DFT results

## Al1 Ga4 La5(101) surface (space group P4/mmm), 10.9 Å slab
r2SCAN results
average DOS within approximately ±0.2 eV of the Fermi level: 0.748 states/eV per atom

## SrCaAg2 (space group Pmma), neutral Ca vacancy, 32-atom cell
r2SCAN results
average outward relaxation of the first-neighbor shell around the defect: 0.068 Å
maximum atomic displacement in the host lattice: 0.219 Å